Simulation summary

AlBAs₂ (space group R3m), +3.6% [11̄00] uniaxial strain
functional: PET-MAD-S 1.6 (machine-learned potential)
energy relative to the unstrained cell: 10.26 meV/atom
uniaxial stress, positive in tension: 4.873 GPa

AlBN₂ (space group P3m1)
functional: rSCAN
hole mass (harmonic mean over directions): 0.846 m_e

Hf₃ZrS₃Se₅ (space group P3m1), +2.4% (0001) biaxial strain
functional: PBE+D3(BJ)
lattice constant a: 3.766 Å
lattice constant c: 23.55 Å
density: 6.417 g/cm³
mean distance to the nearest neighbour: 2.624 Å
shortest distance from Se to its first shell of neighbours: 2.691 Å
longest distance from Se to its first shell of neighbours: 2.692 Å

VCl₂ (space group C2/m)
functional: rVV10
net magnetic moment: 0.00 μB per atom

AgNiMo₂O₈ (space group C2/c)
functional: PBE+U
largest spin moment on one atom: 1.790 μB

CuInO₂ (space group Pna2₁)
functional: PBE+D4
remark: doubtful: it includes the strain energy of another functional's geometry
energy relative to the P4mm structure: -122.4 meV/atom

PbTa₄C₄Sn (space group P3m1)
functional: LDA
calculated band gap: 0.00 eV

CoCu3Al5 (space group P2/m)
functional: GGA-PBE
net magnetic moment: 0.06 μB per atom